Calculated properties

Task: estimate the rVV10 result for monoclinic C5RuSe5 in No. 15.
Answer: harmonic average of the effective mass of holes over crystal directions 1.042 m₀

Task: estimate the PBEsol+U result for Rh2BiAsS2 in P21.
Answer: harmonic average of the effective mass of holes over crystal directions 0.373 m₀